DFT results

We ran r²SCAN on InGa3P3Sb (P3m1) (on the lattice of InGa3As3Sb) and found that its mean distance to the nearest neighbour is 2.493 Å and its mean distance from the P site to its 4 nearest neighbours is 2.527 Å.